{"formula": "rock-salt chromium nitride", "case": "Li_Cr defect, 1 in 16", "xc": "r2SCAN+rVV10", "remark": "not the ground state", "density of states within about 0.4 eV of the Fermi energy [states/eV per atom]": 0.492, "near-EF spin polarization [%]": 83.93, "net magnetic moment of the simulation cell (spin only) [Bohr magnetons]": 41.86, "largest on-site spin moment [Bohr magnetons]": 2.523}
{"formula": "CaYPd8B2", "sg": "P-31m, trigonal", "case": "V_Pd (q = 0) defect (12-fold site), 36-atom cell", "xc": "GGA-PBEsol", "density of states within about 0.4 eV of the Fermi energy [states/eV per atom]": 0.315}
{"formula": "Ta2WVS8", "sg": "P3m1", "case": "As substituting for S (site 6 of 8), 1 in 24", "xc": "rVV10", "energy of substitution [eV]": 2.10}
{"formula": "MgLaSn", "sg": "P6_3/mmc, hexagonal", "case": "Sn_Mg (q = 0) defect, 36-atom cell, from the pure elements", "xc": "GGA-PBEsol", "ΔEf [eV]": -0.14}
{"formula": "Cs2SnHgBr6 (11-20)", "sg": "R-3, rhombohedral", "case": "12.0 Å film", "xc": "HISS", "calculated band-gap energy [eV]": 2.05}
{"formula": "α-quartz germanium dioxide (10-11)", "sg": "P3_121, trigonal", "case": "10.3 Å film", "xc": "GGA-PBEsol", "ionization energy [eV]": 7.60}
{"formula": "Ba2HfO4", "sg": "I4/mmm, tetragonal", "xc": "revTPSS", "calculated band-gap energy [eV]": 3.47}
{"formula": "perovskite YTiO3", "case": "Sc_Y defect, 1 in 8", "xc": "r2SCAN0", "remark": "doubtful", "calculated largest energy gap near the Fermi level [eV]": 3.341, "experiment": "undoped YTiO3 (orthorhombic perovskite, Pnma): band gap 1.0 eV (Mott gap)"}
{"formula": "Cs3H2F", "sg": "I4/mmm, tetragonal", "xc": "r2SCAN meta-GGA", "E_f [eV/atom]": -1.13}
{"formula": "Mg2AgF5", "sg": "Cmcm, orthorhombic", "case": "O_F defect (site 3 of 3), 1 in 30", "xc": "GGA-PBEsol", "net magnetic moment of the simulation cell (spin only) [Bohr magnetons]": 1, "largest on-site spin moment [Bohr magnetons]": 0.278}
{"formula": "SnGe3", "sg": "R-3", "xc": "GGA-PBEsol", "density of states within about 0.2 eV of the Fermi energy [states/eV per atom]": 0.241}
{"formula": "Hf3WPd4Si4", "sg": "Pm, monoclinic", "xc": "GGA-PBEsol", "average bond length from W to its 15 closest atoms [Å]": 2.962, "average bond length from Hf to its 15 closest atoms [Å]": 2.997}
{"formula": "FrCuAs", "sg": "C2/m, monoclinic", "xc": "optPBE-vdW", "density of states within about 0.2 eV of the Fermi energy [states/eV per atom]": 0.676}
{"formula": "Pt2NiPdGe2", "sg": "P-4m2", "xc": "r2SCAN meta-GGA", "atomic volume [A^3/atom]": 14.5}
{"formula": "MnAu2Ag (100)", "sg": "I-4m2, tetragonal", "case": "4.0 Å film", "xc": "r2SCAN meta-GGA", "surface energy per unit area [J/m^2]": 1.17}
{"formula": "Hf2ZnC", "sg": "R-3m, rhombohedral", "xc": "r2SCAN+D3(BJ)", "atomic volume [A^3/atom]": 15.8}